DFT results

According to ωB97X-D3(BJ), the product complex of the gas-phase reaction Hf(MeCp)2(CH3)2 + SiH(NH2)3 → HfH(MeCp)(CH3)2 + Si(NH2)3(cyclo[C(CH3)CHCHCHCH]) (singlet; second reactant: a molecular model of a hydride on nitride; surface modeled: silicon nitride) has a Hf-N Mayer bond order (longer additional bond between the two reactants) of 0.34 and a total Hirshfeld charge on the first reactant's atoms of -0.18 e.